According to ωB97M-V/SMD//B3LYP-D4 with no outer waters, Bi(C2H3N3)2(H2O)6³⁺ (aq) (square antiprismatic, singlet, ligand bound by 2 ring N, protonated at ring N ×2; ligand, in any protonation state: 1,2,4-triazole) has a lowest Wiberg bond order from Bi to the ligand's ring N of 0.34, a highest Wiberg bond order from Bi to the ligand's ring N of 0.35, a lowest Bi–OH2 Wiberg bond index of 0.18 and a highest Wiberg bond index (WBI) between Bi and a coordinated water molecule of 0.25.